We ran HSE06 on r2SCAN+rVV10 geometries on La-doped m-Hf0.75Zr0.25O2 (P21/c), 12.5 cat% La, with 3.12% compensating O vacancies (fully relaxed Hf21Zr7La4O62 supercell, one special quasi-random structure) (remark: not checked against measurements) and found that its total energy relative to the ferroelectric orthorhombic phase (Pca21) is -29.8 meV per formula unit.
We ran DFT-LDA on Y-substituted HfO2 in the monoclinic P21/c structure (6.25% of cation sites, filled layer by layer in adjacent planes normal to the polar phase's c axis) with charge-balancing vacancies on 1.56% of the O sublattice (Hf30Y2O63 periodic cell, no epitaxial constraint, relaxed lattice) (remark: not checked against measurements) and found that its total energy relative to the ferroelectric orthorhombic phase (Pca21) is -39.3 meV per formula unit.
When monoclinic (P21/c) ZrO2 with S on 1.56% of the anion sites (stress-free, Zr32O63S cell) is calculated with HSE06 on r2SCAN+rVV10 geometries (remark: not checked against measurements), the total energy relative to the ferroelectric orthorhombic phase (Pca21) is -60.8 meV per formula unit.